Calculated properties

1. amorphous InGaZnO4 quenched at 270 K/ps, O atom (bonded to 2 Ga and 1 Zn; 2.28 Å from the defect) at an O vacancy holding one H (charge -1; as H on metal; the missing O was bonded to 2 In, 1 Ga and 1 Zn; nearest metals In at 1.9 Å, Ga at 1.9 Å, Zn at 2.0 Å, In at 2.7 Å and Ga at 3.6 Å): HSE06 on r2SCAN geometries (remark: such values missed their lab check; a learned potential made the glass; it may ionize in a larger cell; metals trap two of the electrons, and in HSE06 such forms are almost never as stable as charge +1; the sign means little, as η is near 1) NQCC C_Q for ¹⁷O 4.85 MHz
2. a-In–Ga–Zn–O with cation ratio In:Ga:Zn = 3:1:1, O atom (bonded to 1 In, 1 Ga and 1 Zn; 2.97 Å from the defect) at an O vacancy holding one H (charge +1; as H on metal; the missing O was bonded to 2 In and 2 Zn; nearest metals Zn at 1.8 Å, In at 2.2 Å, Zn at 2.6 Å, In at 3.1 Å and Ga at 3.1 Å): HSE06 on r2SCAN geometries (remark: such values missed their lab check; a learned potential made the glass) NQCC C_Q for ¹⁷O 4.55 MHz